compound	symmetry	case	theory	remark	net magnetization [μB/atom]	experiment
(010)-oriented monoclinic CaMnF6 surface	C2/m	8.6 Å film	HSE06	-	0.38	-
UCuPO	P4/nmm	-	PBEsol+SOC	doubtful	0.36	-
trigonal NiRe2O8	P-3m1	-	HISS	-	0.18	-
MnCu3Al4	P4/mmm	-	PBEsol	-	0.15	-
(10-10)-oriented trigonal Fe5Sn surface	P-3m1	14.2 Å film	HSE06	-	2.42	-
monoclinic Co5Pd2	C2/m	-	PBEsol+SOC	-	1.31	-
cubic HfCoNiIn	F-43m	-	AM05	-	0.00	-
(100)-oriented tetragonal SrCrNiP2 surface	I-4m2	3.8 Å film	PBEsol	-	0.41	-
(11-20)-oriented trigonal NaNiO6I surface	P312	7.4 Å film	r2SCAN	-	0.15	-
orthorhombic Ca2CoCuO4	Cmmm	-	r²SCAN+rVV10	doubtful	0.25	-
PtPd4Ni4	I4/mmm	-	OFR2	-	0.53	-
monoclinic CoCr2Se4	C2/m	-	r²SCAN+rVV10	-	1.02	-
monoclinic SrCaIrGaO6	Cm	-	PBEsol	-	0.17	-
cubic MoCo2Al	Fm-3m	-	PBEsol	-	0.64	-
(100)-oriented tetragonal DyCu2Si2 surface	I4/mmm	3.9 Å film	PBEsol	-	0.95	-
rhombohedral LaFeO3	R-3c	-	WC	-	0.77	LaFeO3 (orthorhombic perovskite, Pnma): saturation moment per atom = 0.0088 μB (single crystal, in a saturating field, weak ferromagnetic moment of canted antiferromagnet)
(110)-oriented cubic CoNiZn2 surface	Fm-3m	8.0 Å film	PBEsol	-	0.11	-
(10-10)-oriented trigonal TiMn2O6 surface	P-31m	12.4 Å film	r2SCAN	not the ground state	0.67	-
Rh6CoPt2	-	slab cut parallel to the (100) plane, about 11 Å thick (on the ordered crystal's own axes), with Ru for the outermost Rh	PBEsol	-	0.41	-
monoclinic MnFeCo3NiPd2	C2/m	-	r2SCAN	-	1.74	-
(10-10)-oriented hexagonal Hf2Fe3Sn surface	P63/mmc	8.8 Å film	MS-B86bl	-	0.81	-
(10-11)-oriented trigonal PrAl2Si2 surface	P-3m1	6.4 Å film	PBEsol	-	0.48	-
(11-20)-oriented trigonal Eu2O2S surface	P-3m1	7.7 Å film	PBEsol	-	2.40	-
trigonal Li2ReBr6	P-31m	two-dimensional (2D) nanosheet, 1 layer	r2SCAN	not the ground state	0.33	-